Compound	System	Theory	Remark	Activation barrier (from the adsorbed state) [eV]	Transition-state energy (relative to the separated reactants) [eV]	Reverse barrier (from the adsorbed products) [eV]	Overall barrier (largest rise from any state to a later one, desorption included) [eV]
α-cristobalite SiO2(101) with 4.9 single silanols per nm²	reaction O-SiCl3* + H2 → O-SiHCl2* + HCl (co-reactant's ligand exchange; following O-H* + SiCl4 → O-SiCl3* + HCl; the grafted Si is bonded to one O of the surface), 1.63 nm² cell	r²SCAN+rVV10	this method missed its lab check on barriers	2.20	2.13	1.43	2.20